{"compound": "Mg/Ti(0001) (single adatom, B step, triangular microfacet)", "method": "GGA-PBEsol", "remark": "the same calculation in r2SCAN+rVV10 missed its lab check on metal adatoms", "atomic adsorption energy at the ascending step edge, relative to the free atom (negative if bound) [eV]": -2.284}
{"compound": "single Bi adatom at an A step (with a square microfacet) of Rh(111)", "method": "r²SCAN+rVV10", "remark": "this method missed its lab check on metal adatoms; the slab's magnetism may be an artefact", "atomic adsorption energy at the ascending step edge, relative to the free atom (negative if bound) [eV]": -5.300}
{"compound": "single Ag adatom at a close-packed step on the Nb(110) surface", "method": "GGA-PBEsol", "remark": "the same calculation in r2SCAN+rVV10 missed its lab check on metal adatoms", "atomic adsorption energy at the ascending step edge, relative to the free atom (negative if bound) [eV]": -3.526}
{"compound": "single Ni adatom at an A step (with a square microfacet) of Cu(111)", "method": "r²SCAN+rVV10", "remark": "this method missed its lab check on metal adatoms", "atomic adsorption energy at the ascending step edge, relative to the free atom (negative if bound) [eV]": -3.919}
{"compound": "a single Nb adatom at an A step (with a square microfacet) of Os(0001)", "method": "r²SCAN+rVV10", "remark": "this method missed its lab check on metal adatoms", "atomic adsorption energy at the ascending step edge, relative to the free atom (negative if bound) [eV]": -8.274}
{"compound": "single Co adatom at a close-packed step on the Ta(110) surface", "method": "GGA-PBEsol", "remark": "the same calculation in r2SCAN+rVV10 missed its lab check on metal adatoms; functionals disagree on its spin", "atomic adsorption energy at the ascending step edge, relative to the free atom (negative if bound) [eV]": -6.113}
{"compound": "single Au adatom at an A step (with a square microfacet) of Zn(0001)", "method": "RPBE", "remark": "the same calculation in r2SCAN+rVV10 missed its lab check on metal adatoms", "atomic adsorption energy at the ascending step edge, relative to the free atom (negative if bound) [eV]": -2.784}
{"compound": "single Au adatom at an A step (with a square microfacet) of Re(0001)", "method": "r²SCAN+rVV10", "remark": "this method missed its lab check on metal adatoms", "atomic adsorption energy at the ascending step edge, relative to the free atom (negative if bound) [eV]": -4.578}